First-principles data

Task: estimate the DFT-r2SCAN result for tetragonal ordered CoGa0.5Al0.5 [#123].
Answer: ε″ (interband, 0.5 eV) 19, ε″ (interband, 0.75 eV) 24, ε″ (interband, 1 eV) 23, ε″ (interband, 1.25 eV) 23, ε″ (interband, 1.5 eV) 19 and ε″ (interband, 2 eV) 15

Task: estimate the DFT-r2SCAN result for Sr2Pd2Si [Fdd2].
Answer: ε″ (interband, 0.5 eV) 48, ε″ (interband, 0.75 eV) 36, ε″ (interband, 1 eV) 40, ε″ (interband, 1.25 eV) 30, ε″ (interband, 1.5 eV) 23 and ε″ (interband, 2 eV) 14

Q: What does DFT-HSE06 give for NiICl [C2/m]?
A: The max abs(m) in Ni atomic spheres is 1.61 μ_B, the max abs(m) in I atomic spheres is 0.16 μ_B and the max abs(m) in Cl atomic spheres is 0.12 μ_B.

Q: What does DFT-r2SCAN give for SrCuSn2 [Cmcm]?
A: The formation enthalpy is -0.47 eV/atom.

Task: estimate the DFT-r2SCAN result for Gd2ZnO4 [C2/m].
Answer: largest local spin moment inside an integration sphere 6.85 μ_B

Q: What does DFT-r2SCAN give for hexagonal Rh2Sn3 [#194]?
A: The Rh 4d partial density of states at the Fermi level per eV per Rh atom is 0.35, the Sn 5s partial density of states at the Fermi level per eV per Sn atom is 0.043 and the Sn 5p partial density of states at the Fermi level per eV per Sn atom is 0.24.

Q: What does DFT-r2SCAN give for V4SiC2P [P-6m2]?
A: The electronic density of states at the Fermi level N(EF) is 0.56 per eV per atom.

Task: estimate the DFT-r2SCAN result for orthorhombic Ca7HfN6 [#72].
Answer: electron effective mass m* 0.43 m_0